Calculations on the neutral point defect V_K in orthorhombic Br4 K1 Pd1 Rb1 in Pmmm (28-atom simulation cell) with GGA-PBEsol yield a net spin moment of the cell of 0.992 μB and a largest spin moment on one atom of 0.114 μB.
With rVV10, we obtain for the point defect Sb_Se (site 7 of 8) in trigonal Hf1 Se8 Sn2 Zr1 in P3m1 (on 1 of 32 sublattice sites) (remark: doubtful) a net spin moment of the cell of 0.905 μB and a largest spin moment on one atom of 0.208 μB.
Calculations on the neutral point defect V_Mg (site 3 of 3) in monoclinic Mg3 S2 Se1 in Cc (48-atom simulation cell) with r²SCAN yield a net spin moment of the cell of 2 μB and a largest spin moment on one atom of 0.489 μB.
With GGA-PBEsol, we obtain for the point defect Mn_Mg in α-magnesium nitride (on 1 of 24 sublattice sites) a net spin moment of the cell of 5 μB and a largest spin moment on one atom of 3.721 μB.